Computed values

Formula & Case & Functional & Remark & Result \\
\hline
reaction in which H₂O₂ in water oxidizes the indium–antimony bond of the InSb model cluster InCl₂(H₂O)-SbH₂ & reactants plus 3 explicit H2O, etchant conc. 1 M, multistep oxidative route & r2SCAN-D4/SMD//B3LYP-D4 & this method missed its lab check; B3LYP-D4 and ωB97M-V disagree, so the saddle may be misplaced; the metal has fewer neighbors than in many solids, so may react far more easily than its film; the metal may hold too few waters; ωB97M-V's barriers on metals are below measured ones & Gibbs free energy of activation ΔG‡ at 25 °C for the greatest climb from the reactants or any previously reached minimum 59.0 kJ/mol; log10 k (Eyring, per bond, k in s⁻¹, 25 °C, 1 M etchant) 2.5 \\
gas-phase dissociation SiMe3I⁻ (in loosely held pieces) → SiMe2I + CH3⁻ & - & ωB97M-V//ωB97X-D3(BJ) & not checked against measurements; the ion is at best metastable; a dipole-bound anion wouldn't show in this basis & dissociation energy (T = 0 K) 3.67 eV \\
Langmuir–Hinshelwood step cyclo[C(CHCH)CHCHCHCH](a) + O(a) → cyclo[C(CHC)CHCHCHCH](a) + OH(a) over Rh(111) & - & r2SCAN+rVV10//rev-vdW-DF2 & the same calculation in rev-vdW-DF2 missed its lab check; the slab's lower magnetic state isn't used & E_act vs. separately adsorbed reactants 1.40 eV \\
reaction Ta(N(CH3)2)5(g) + 4 SiH2I2(g) → TaSi2(s) + 2 SiI4(g) + 5 HCN(g) + 13/2 H2(g) + 5 CH4(g) & - & r2SCAN+rVV10//rev-vdW-DF2 & this method missed its lab check, putting depositions too far uphill & E_elec(products) − E_elec(reactants) 6.59 eV; Gibbs free energy change at 200 °C for gaseous reactants and products each at 1 bar -3.47 eV; Gibbs free energy change at 300 °C for gaseous reactants and products each at 1 bar -5.27 eV; Gibbs free energy change at 400 °C for gaseous reactants and products each at 1 bar -7.07 eV \\
the gas-phase reaction SbH2(iBu) → SbH + isobutane & - & r2SCAN-D4//PBE0-D3(BJ) & not checked against measurements; the products need a change of spin & enthalpy of activation at 298 K (one step) 168.2 kJ/mol \\
H-covered Ru(0001) (θ = 1 ML, fcc sites) & O atom (in C3H2CoNO4; bonded to N, and to 2 Ru of the surface) of reacted Co(CO)3(NO) (turned into C3HCoNO4 (with H from the slab, on H and Ru)), surface coverage 0.99 nm⁻² & r2SCAN+rVV10 & other products may be lower & O–N bond length 1.41 Å; length of the shortest bond from oxygen to surface ruthenium 2.15 Å; maximum O–Ru bond distance to the substrate 2.21 Å; vertical offset Δz from the highest non-H atom of the pre-adsorption surface 1.8 Å \\
Sc-doped rutile TiO₂ with 2 Sc replacing Ti and 2 interstitial Li per 8 formula units & energetically most favorable arrangement found, no external stress, C2 space group, axes of the rutile parent cell with a ≤ b, single-domain fixed-cell response at 0 K & LDA & the same calculation in r2SCAN+rVV10 missed its lab check; the cell is polar, so this may be a frozen ferroelectric's response; undoped rutile TiO2 comes out much too soft & minimum principal static relative permittivity 25.4; middle eigenvalue of the static dielectric tensor 59.4; highest principal value of the static permittivity tensor 80.3 \\
first transition state in the aqueous cleavage of the Zn-O bond of Zn(OH)(H2O)2-OZn(OH)(H2O)2 (a cluster model of an oxide of In, Ga, Zn or Sn, such as IGZO or ITO) by HCl & 3 further explicit waters, etchant at 1 mol/L, its parts already together, a path on which the metal first binds the new group; at this point: Zn-Cl forms and Zn-O breaks & ωB97M-V/SMD//B3LYP-D4 & - & Wiberg bond index of the Zn–O bond to the leaving group 0.17; intrinsic atomic orbital (IAO) charge on the Zn center 1.54 e; partial charge on the leaving oxygen from intrinsic atomic orbital analysis -1.10 e; Wiberg bond index of the forming Zn–Cl bond 0.07 \\